HSE06 gives CsGaF<sub>4</sub> (P4/mmm) a formation energy of -2.89 eV/atom.